Q: What does r2SCAN meta-GGA give for wurtzite GaN containing 16.7 at.% yttrium relative to total cations ((0001)-oriented film at +2% epitaxial strain, biaxial, one Ga40Y8N48 special quasirandom structure, uniform switching through the hexagonal layered (h-BN-type) phase) (remark: the same calculation in r2SCAN+rVV10 missed its lab check; real films switch at far lower fields)?
A: The ideal coercive field from the steepest point of the switching energy profile, forward is 31.0 MV/cm and the backward intrinsic coercive field (maximum-slope estimate from the switching path) is 31.2 MV/cm.

Task: estimate the CCSD(T)//ωB97X-D3(BJ) result for the gas-phase protolysis ZnCl2 + H2O2 → Zn(OOH)Cl + HCl.
Answer: ΔrH(298 K) 85.7 kJ/mol

Q: What does HSE06 on r²SCAN geometries give for an In atom (bonded to 5 O at 2.04 to 2.20 Å) (the higher in coupling of 2 such) in a-InGaZnO (In:Ga:Zn = 1:1:2) (sample 5, generated by quenching, no defect introduced) (remark: such values missed their lab check, which had only other elements; a learned potential made the glass)?
A: The C_Q (e²qQ/h) of ¹¹⁵In is 241 MHz.

Q: What does transition-state theory on rev-vdW-DF2//r²SCAN+rVV10 give for the reaction Hf(NMe2)4 → Hf(NMe2)3* + NMe2* (Hf(NMe2)4 = tetrakis(dimethylamido)hafnium) at a full inhibitor layer of butanethiol (bound by BuSH → C4H9* + S* + ½ H2; 2.7 per nm²), less one molecule per cell, on bare W(110) (1.48 nm² cell, gas at 10 Pa) (remark: not checked against measurements; with estimated vibrations)?
A: The base-10 logarithm of the unimolecular rate constant from the adsorbed state in s⁻¹ at 250 °C is 6.2.

Q: What does r²SCAN+rVV10 give for a tetragonal PbTiO3(001) thin film (space group P4mm) with platinum (001) top and bottom electrodes shorted together (17 cation planes thick, ending in TiO2, at -3% biaxial strain, fcc Pt strained to fit the film, abrupt single-domain model, planes counted from the interface that the polarization points away from) (remark: not checked against measurements)?
A: The average atoms-in-molecules (AIM) charge per cation in cation layer 1 is 2.23 e, the average atoms-in-molecules (AIM) charge per cation in cation layer 2 is 1.43 e, the average atoms-in-molecules (AIM) charge per cation in cation layer 3 is 2.26 e, the average atoms-in-molecules (AIM) charge per cation in cation layer 4 is 1.42 e, the average atoms-in-molecules (AIM) charge per cation in cation layer 5 is 2.26 e and the average atoms-in-molecules (AIM) charge per cation in cation layer 6 is 1.42 e.

Task: estimate the r2SCAN meta-GGA result for a Zn atom (bonded to 5 O; 3.87 Å from the defect) at interstitial H (charge +1; as a hydroxyl; nearest metals Ga at 2.4 Å, In at 2.4 Å, In at 2.7 Å, Zn at 2.8 Å and Zn at 3.0 Å) in a-InGaZnO (In:Ga:Zn = 2:1:2) (remark: not checked against measurements; a learned potential made the glass; without the cell's charged background, about 0.2 eV higher per unit of positive charge; with the core hole its sign may differ).
Answer: initial-state Zn 1s binding energy relative to the average for zinc in the defect-free film -0.32 eV and change in the atom's initial-state Zn 1s binding energy on introducing the defect -0.21 eV

Q: What does r²SCAN-D4//ωB97X-D3(BJ) give for the gas-phase dissociative electron attachment e⁻ + Hf(NMe2)4 → Hf(NMe2)3 + NMe2⁻ (remark: not checked against measurements)?
A: The 0 K thermochemical threshold energy is 3.44 eV.

Task: estimate the r²SCAN+rVV10 on rev-vdW-DF2 geometries result for an ordered monolayer of the thiol C18H38S (R-SH → RS* + ½ H2, R = octadecyl) on bare Pt(111) (remark: not checked against measurements; a small difference, which magnifies errors).
Answer: ΔE_rxn per additional molecule for a coverage change from 3.75 to 4.28 nm⁻² (exothermic if negative) -2.7 eV and ΔE_rxn per additional molecule for a coverage change from 4.28 to 5.00 nm⁻² (exothermic if negative) -1.7 eV

Task: estimate the HSE06 hybrid DFT result for the complex formed by Si at the Al position and an Al-site vacancy in sapphire (Al2O3) (charge 0, spin 1, about C1 symmetry, nucleus: O with 4 Al at 1.85 to 2.08 Å, 2.3 Å from the atom with the most spin, mean of 2 alike).
Answer: principal component of A(¹⁷O) with the smallest absolute value -4.43 MHz, oxygen-17 hyperfine interaction tensor eigenvalue with the middle absolute value -4.53 MHz, oxygen-17 hyperfine interaction tensor eigenvalue farthest from zero -39.1 MHz and core-polarization contribution to the ¹⁷O isotropic hyperfine coupling constant 9.42 MHz

Q: What does r²SCAN-D4//PBE0-D3(BJ) give for the gas-phase reaction TeHEt → TeH2 + C2H4 (remark: not checked against measurements)?
A: The ΔH_rxn at 298 K is 99.3 kJ/mol.

Task: estimate the DFT (PBEsol) result for randomly placed Ti vacancies in TiSi2 (Fddd) (11.9 per 100 lattice sites, or 36% of the Ti sites).
Answer: N(EF) 0.45 states/(eV atom)

Q: What does DD-PBE0 give for H_i in low-density a-InGaZnO4 (ρ = 5.24 g/cm³) (averaged over samples) (remark: a learned potential made the glass; not checked against measurements; some of its traps are shallow in r2SCAN, and may ionise in a larger cell)?
A: The (+1/-1) charge transition level below the conduction band minimum, between the most stable site of each charge state is 0.21 eV.

Q: What does r²SCAN+rVV10//rev-vdW-DF2 give for cyclo[CCH(O)CHCH2CHCH]_ads → cyclo[CCH(O)CHCHCHCH]_ads + H_ads at the iridium (211) surface (remark: the same calculation in rev-vdW-DF2 missed its lab check)?
A: The forward activation barrier from the adsorbed reactant is 0.60 eV.

Q: What does harmonic transition-state theory on r²SCAN+rVV10//rev-vdW-DF2 give for the reaction CCHCHCHCHC* + O* → CCHCHCCHC* + OH* on Rh(111) (remark: the same calculation in rev-vdW-DF2 missed its lab check on barriers; the slab's lower magnetic state isn't used)?
A: The log10 k_fwd (s⁻¹ per site, unit coverages) at 200 °C is -0.8, the log10 k_fwd (s⁻¹ per site, unit coverages) at 300 °C is 1.8, the log10 k_fwd (s⁻¹ per site, unit coverages) at 400 °C is 3.6 and the log10 of the reverse rate constant in s⁻¹ at 300 °C, per site at unit coverages is 3.9.

Task: estimate the r²SCAN-D4//ωB97X-D3(BJ) result for the gas-phase dissociative electron attachment e⁻ + Bi(vinyl) → Bi⁻ + C2H3 (remark: not checked against measurements).
Answer: 0 K thermochemical threshold energy 0.93 eV

Q: What does ωB97X-D3(BJ) give for the homogeneous gas reaction of MoO3 with CO yielding MoO2 and CO2 by transfer of an oxygen atom?
A: The Hirshfeld charge of Mo in the first product is 0.78 e, the C-O distance (new bond, second product) is 1.16 Å, the Mayer bond order of the second product's new carbon–oxygen bond is 2.11 and the Hirshfeld charge of the carbon atom in the second product is 0.35 e.

Q: What does HSE06-D3(BJ)//r²SCAN+rVV10 give for the reaction Hf(NMe2)4 → HfC8H24N4(H)* (in which the surface's O-H bond parts, with what it took from the surface in brackets; Hf(NMe2)4 = tetrakis(dimethylamido)hafnium) at a full inhibitor layer of 3-hexyne (bound by hexyne + H* → C6H11*; 2.5 per nm²) on amorphous HfO2 surface with an OH density of 6.7 nm⁻² (1.19 nm² of surface per supercell) (remark: not checked against measurements; a product has no bond to the surface, and might desorb; one patch of a glass that a learned potential made)?
A: The ΔEr for forming the adsorbed products from the non-interacting reactants is -0.28 eV.

Task: estimate the rev-vdW-DF2 result for N2H4 adsorbed on Ru(0001) precovered with 9.8 O per nm² (1.02 nm² cell).
Answer: adsorbate net charge from Bader charge analysis 0.31 e, adsorption-induced work function change -1.50 eV and highest-frequency harmonic mode of the adsorbate 3372 cm⁻¹

Q: What does r2SCAN meta-GGA give for the Σ5 (001) twist grain boundary in CsCl-type NiAl (remark: not checked against measurements)?
A: The grain boundary energy is 1.198 J/m² and the excess volume per unit interface area is 0.28 Å.

Task: estimate the HSE06+rVV10 on r²SCAN+rVV10 geometries result for one In atom on free-standing graphene with a divacancy whose 4 rim atoms are replaced by N and O in turn (remark: not checked against measurements).
Answer: energy barrier for passing through the monolayer from the landing site 2.48 eV

Q: What does ωB97M-V//ωB97X-D3(BJ) give for the gas-phase abstraction Ni(EtCp)2 + H → Ni(cyclo[C(CH2CH2)CHCHCHCH])(EtCp) + H2 (remark: this method missed its lab check on transition metals' reaction enthalpies)?
A: The ΔrH(298 K) is -0.7 kJ/mol, the reaction free energy ΔG at 100 °C and 1 bar is 1.0 kJ/mol, the reaction free energy ΔG at 200 °C and 1 bar is 0.8 kJ/mol, the reaction free energy ΔG at 300 °C and 1 bar is 0.6 kJ/mol and the reaction free energy ΔG at 400 °C and 1 bar is 0.2 kJ/mol.

Task: estimate the r²SCAN+rVV10 result for HNMe2 adsorbed on bare Si(100), with buckled dimers (p(2×2)) (molecular adsorption, coverage 0.85 nm⁻²).
Answer: shortest N(adsorbate)-Si(surface) bond length 1.94 Å, maximum adsorption-induced C–N bond length change 0.034 Å, maximum adsorption-induced C–H bond length change -0.014 Å and maximum adsorption-induced N–H bond length change 0.013 Å

Q: What does r2SCAN meta-GGA give for an O atom (of a hydroxyl; neighbours Ga at 1.89 Å (which has 4 O), Zn at 2.17 Å (5 O), In at 2.19 Å (5 O); H at 1.012 Å; 1.01 Å from the defect) at interstitial H (charge +1; as a hydroxyl; nearest metals Ga at 2.5 Å, In at 2.6 Å, In at 2.6 Å, Zn at 2.8 Å and In at 2.9 Å) in a-InGaZnO (In:Ga:Zn = 2:1:1) (remark: not checked against measurements; a learned potential made the glass; without the cell's charged background, about 0.2 eV higher per unit of positive charge; with the core hole its sign may differ)?
A: The initial-state O 1s binding energy relative to the average for oxygen in the defect-free film is 0.95 eV and the change in the atom's initial-state O 1s binding energy on introducing the defect is 1.12 eV.

Q: What does LAK + Boltzmann transport with a constant mean free path give for tetragonal Ge3Ta5 (I4/mcm, no. 140) (after r2SCAN structural relaxation) (remark: the same calculation in r2SCAN missed its lab check; the mean Hall coefficient's sign depends on the scattering that is assumed)?
A: The weak-field ordinary Hall coefficient at 295 K with the magnetic field along the a axis is 3.72 ×10⁻¹⁰ m³/C, the low-field ordinary Hall coefficient RH at 295 K for B ∥ c is 32.6 ×10⁻¹⁰ m³/C and the 295 K ordinary Hall coeff. (low field, avg. over directions, − for electrons, + for holes) is 13.3 ×10⁻¹⁰ m³/C.